Task: estimate the r2SCAN result for BaAu2SnS2Se2 (C2).
Answer: energy of formation -0.9 eV per atom

Task: estimate the LDA result for Ba2TaSnO6 (barium tantalum tin oxide) (Fm-3m).
Answer: energy of formation -3.0 eV per atom

Q: What does r2SCAN give for RbCdSbCl6 (P312)?
A: The energy of formation is -1.4 eV per atom.

Q: What does HSE06 give for Mg2AuAs (magnesium gold arsenide) (Fm-3m)?
A: The energy of formation is -0.5 eV per atom.

Task: estimate the PBEsol result for karrooite (magnesium dititanate).
Answer: energy of formation -3.1 eV per atom
Measurements on MgTi2O5 (Cmcm) find a formation enthalpy of -2509.3 kJ/mol (298 K, solution calorimetry).

Task: estimate the PET-OMat-S (machine-learned potential) result for RbMgAsBrCl5 (P1).
Answer: energy of formation -1.5 eV per atom

Q: What does PBEsol give for Rb2KTlBr4 (P2/m)?
A: The energy of formation is -1.6 eV per atom.

Task: estimate the LDA result for PtAuCuZn intermetallic (Pmmm).
Answer: energy of formation -0.3 eV per atom

Q: What does HSE06 give for Ge4SiC3 (P3m1)?
A: The energy of formation is 0.4 eV per atom.

Task: estimate the MACE-MPA-0 (machine-learned potential) result for Y3TaS7 (yttrium tantalum sulfide) (Cmcm).
Answer: energy of formation -1.6 eV per atom

Task: estimate the WC result for Rb2KTeH (P4/mmm).
Answer: energy of formation -0.7 eV per atom

Task: estimate the optB88-vdW result for Mg3CdCu2 intermetallic (P4/mmm).
Answer: energy of formation -0.1 eV per atom

Task: estimate the LDA result for Hf2RhPt3 intermetallic (P4mm) (remark: doubtful: it includes the strain energy of another functional's geometry).
Answer: energy of formation -0.9 eV per atom

Q: What does LDA give for PbSn4SeTe4 (I4mm)?
A: The energy of formation is -0.3 eV per atom.

Task: estimate the LDA result for LuScIn4S8 (lutetium scandium indium sulfide) (C2/m) (remark: doubtful: it includes the strain energy of another functional's geometry).
Answer: energy of formation -1.1 eV per atom

Q: What does PBEsol+D3(BJ) give for CdGeN2 (I-42d)?
A: The energy of formation is -0.1 eV per atom.